Task: estimate the HSE06-D3(BJ)//r²SCAN+rVV10 with a CCSD(T) cluster correction result for the reaction O-SiH2(NHtBu)* + H → O-SiH(NHtBu)* + H2 (hydrogen abstraction by a radical; following O-H* + SiH2(NHtBu)2 → O-SiH2(NHtBu)* + tBuNH2; the grafted Si is bonded to one O of the surface) on OH-terminated α-cristobalite SiO<sub>2</sub>(101) with 4.9 OH nm⁻² as single silanols (slab area 1.63 nm² per cell) (remark: not checked against measurements; no saddle was found).
Answer: overall barrier height including desorption, max(E<sub>j</sub> − E<sub>i</sub>) over all states i and later states j 0.06 eV

Task: estimate the optB88-vdW//rev-vdW-DF2 result for the reaction Cu(cod)* → Cu(cyclo[CCH2CH2CHCHCH2CH2CH])* + H* on Al-terminated θ-CuAl2(001) (cod: 1,5-cyclooctadiene) (remark: the same calculation in rev-vdW-DF2 missed its lab check).
Answer: energy barrier for the surface reaction from the adsorbed initial state 1.07 eV

Q: What does ωB97M-V//PBE0-D3(BJ) give for the gas-phase reaction PMe2(vinyl) → PMe2 + vinyl (remark: not checked against measurements)?
A: The bond dissociation enthalpy at 298 K is 349.4 kJ/mol, the reaction free energy at 298 K and 1 bar is 296 kJ/mol, the reaction free energy at 500 K and 1 bar is 260 kJ/mol and the reaction free energy at 700 K and 1 bar is 224 kJ/mol.

Task: estimate the RPBE//r²SCAN+rVV10 result for the reaction SiH3CH3(g) → SiH2CH3* + H* (dissociative adsorption) at the two atoms of one dimer (bare Si and bare Si) on clean Si(001)-2×1 with one As atom at the nearest top-layer site of the same type, not bonded to the site (periodic surface cell, 2.36 nm²) (remark: r2SCAN+rVV10 missed its lab check on barriers).
Answer: activation barrier relative to the adsorbed state 0.33 eV, E<sub>TS</sub> relative to separated reactants 0.30 eV and reverse barrier height E<sub>b</sub>,rev 2.03 eV

Q: What does HSE06 at r²SCAN's lattice give for nitrogen at the oxygen position complexed with aluminum at the hafnium position in monoclinic HfO<sub>2</sub> (charge +3, at a 3-fold site of O, C1 symmetry, local vibrational mode: the highest of 2, mainly a stretch of O-N) (remark: its lab check passed, but had no case like this)?
A: The vibrational frequency in the harmonic approximation is 1330 cm^-1.

Task: estimate the r²SCAN+rVV10 result for (Sc, F) co-substituted perovskite CaTiO<sub>3</sub> (1 Sc on Ti sites and 1 F on O sites per 8 formula units) (lowest-energy configuration found, zero stress, space group P1, pseudocubic axes with a ≤ b ≤ c) (remark: not checked against measurements; functionals disagree on how polar it is; includes local shifts around the defects).
Answer: average Ti polar off-centering along a 0.023 Å, average Ti polar off-centering along b 0.022 Å and average Ti polar off-centering along c 0.020 Å

Q: What does ωB97M-V//ωB97X-D3(BJ) give for the protonolysis channel of the gas-phase TaF<sub>5</sub> + CH<sub>3</sub>CH(CH<sub>3</sub>)OH reaction leading to Ta(CH<sub>3</sub>CH(CH<sub>3</sub>)O)F<sub>4</sub> + HF?
A: The Eckart tunneling coefficient of the highest-lying transition state at 100 °C is 1, the Eckart tunneling coefficient of the highest-lying transition state at 200 °C is 1, the Eckart tunneling coefficient of the highest-lying transition state at 300 °C is 1 and the Eckart tunneling coefficient of the highest-lying transition state at 400 °C is 1.

Q: What does DFT (r2SCAN) give for rock salt AlN with B on 2.08% of the cation sites (stress-free, one quasi-random Al47BN48 cell) (remark: not checked against measurements)?
A: The cell length a is 4.041 Å.

Q: What does HISS give for substitutional F at the O site in amorphous Ga<sub>2</sub>O<sub>3</sub> (on a threefold-coordinated O site with Ga neighbors at 1.83, 1.91 and 1.92 Å in the pristine host) (remark: a learned potential made the glass; not checked against measurements; one site in one model; the ion has left its site, so it's more like an interstitial near a neutral vacancy)?
A: The (+/-) CTL below the CBM is 0.60 eV.

Q: What does PBEsol ΔSCF on r²SCAN+rVV10 geometries give for an As atom (bonded to 3 H, and to Cu of the surface) of intact adsorbed AsH3 on bare Cu(111) (coverage 1.14 per nm²) (remark: not checked against measurements)?
A: The XPS chemical shift of As 3d5/2 vs. As bonded to 3 H in AsH<sub>3</sub>(g) (adsorbate-free surface work function added) is -1.40 eV.

Task: estimate the r²SCAN+rVV10 result for (La, Al) co-substituted perovskite SrTiO<sub>3</sub> (2 La on Sr sites and 2 Al on Ti sites per 8 formula units) (one quasi-random cell, stress-free, space group Amm2, pseudocubic axes a ≤ b ≤ c) (remark: not checked against measurements).
Answer: a-axis length 3.862 Å, unit-cell edge length b 3.870 Å, lattice parameter c 3.870 Å, V per formula unit 57.85 Å³, mean metal–anion–metal bridging angle between octahedra 170.3 deg and largest absolute difference between a cell angle and 90° 0.1 deg

Task: estimate the r²SCAN+rVV10 result for antipolar orthorhombic (Pbca) Hf<sub>0.5</sub>Zr<sub>0.5</sub>O<sub>2</sub> doped with 6.25 cat.% Ba, charge-compensated by oxygen vacancies on 3.12% of the O sites (zero pressure, one Hf<sub>15</sub>Zr<sub>15</sub>Ba<sub>2</sub>O<sub>62</sub> SQS).
Answer: V/N<sub>cation</sub> 33.95 Å³

Task: estimate the r²SCAN ΔSCF result for a Ga atom (neighbours O at 1.78, 1.90, 1.93 and 1.97 Å; nearest metal Ga at 2.84 Å; 2.37 Å from the defect) at an O vacancy (charge +2; the missing O was bonded to 1 Ga and 2 Zn; nearest metals Zn at 1.9 Å, Ga at 2.4 Å, Zn at 2.5 Å, Ga at 2.8 Å and Zn at 3.6 Å) in amorphous phase of In-Ga-Zn-O with 1:3:6 cation stoichiometry (remark: not checked against measurements; a learned potential made the glass; without the cell's charged background, about 0.2 eV higher per unit of positive charge).
Answer: core-electron binding energy shift ΔCEBE of Ga 2p from the Ga mean in the defect-free film 0.57 eV

Q: What does rev-vdW-DF2 give for MoCl<sub>4</sub> adsorbate on Mo<sub>3</sub>Si(110), Si-terminated (remark: this method missed its lab check on binding energies)?
A: The harmonic Gibbs free energy of adsorption at 10 Pa and 200 °C is -1.80 eV, the harmonic Gibbs free energy of adsorption at 10 Pa and 300 °C is -1.51 eV and the harmonic Gibbs free energy of adsorption at 10 Pa and 400 °C is -1.21 eV.

Q: What does RPBE on rev-vdW-DF2 geometries give for one Ca atom on free-standing pristine monolayer 1H-NbS2 (remark: not checked against measurements)?
A: The energy barrier for passing through the monolayer from the landing site is 4.84 eV.

Task: estimate the DFT-PBEsol result for interstitial N in Al3Lu (Pm-3m) (remark: not checked against measurements).
Answer: formation energy relative to the most stable N site in the extreme Al-rich limit, where a native defect has zero formation energy 0.12 eV, formation energy relative to the most stable N site in the extreme Lu-rich limit, where a native defect has zero formation energy 0.00 eV and relative formation energy of N (most stable site = 0) at chemical potentials midway between the two limits 0.00 eV